Calculated properties

PBEsol predicts that C40 chromium disilicide (-1% [11-20] uniaxial strain) has a calculated smallest direct gap of 0.546 eV. Measurements on unstrained CrSi2 (P6222) find a smallest direct gap of 0.67 eV (optical absorption).
HISS+SOC predicts that tetragonal Al3K2 (space group I4/mmm) has a calculated smallest direct gap of 0.947 eV.
HSE12s predicts that a sheet of Ge2SeTe (+3% uniaxial strain along a shortest lattice vector, other dimensions held) has a calculated smallest direct gap of 1.135 eV and a hole eff. mass (directional harmonic avg.) of 0.150 m_0.
BEEF-vdW gives cubic NbRb3Te4 (space group I-43m) a calculated smallest direct gap of 1.139 eV.
mBJ predicts that rhombohedral TlLaS2 (space group R-3m) (cell parameters taken from LaTlSe2) has a calculated smallest direct gap of 2.568 eV.
HSE06 gives cubic Na4HF3 (space group Pm-3m) a calculated smallest direct gap of 6.860 eV.
HSE06+D3 gives B2S2O9 (space group C2) (at 6 GPa) a calculated smallest direct gap of 9.954 eV and a hole eff. mass (directional harmonic avg.) of 2.137 m_0.
r2SCAN gives cubic Bi2Ge2O7 (space group Fd-3m) (-1.2% [001] uniaxial strain) a calculated smallest direct gap of 3.503 eV.
TASK gives PbCdSTe (space group R3m) (at 1 GPa) a calculated smallest direct gap of 1.317 eV.
rev-vdW-DF2 gives monoclinic SbAs3Se6 (space group P2_1/m) a calculated smallest direct gap of 0.619 eV.
HSEsol predicts that β-magnesium silicide has a calculated smallest direct gap of 2.518 eV. Experimentally, Mg2Si (Fm-3m) has a smallest direct gap of 2.27 eV (antifluorite, E0 transition at k = 0, tentative assignment, electroreflectance).
r2SCAN gives tetragonal Ag2BeGeO4 (space group I-4) a calculated smallest direct gap of 1.316 eV.
DD-RSH-CAM gives trigonal Al5InP2As4 (space group P3m1) (P = 0.5 GPa) a calculated smallest direct gap of 1.959 eV.
vdW-DF-cx gives orthorhombic HfGeTe4 (space group Cmc2_1) (P = 1.5 GPa) a calculated smallest direct gap of 0.264 eV.
AM05 predicts that tetragonal ZnCdTe2 (space group P-4m2) (uniaxially strained by +3% along [110], zero transverse strain) has a calculated smallest direct gap of 0.748 eV.
LAK predicts that tetragonal TiZrSnBaO6 (space group P4mm) has a calculated smallest direct gap of 2.508 eV.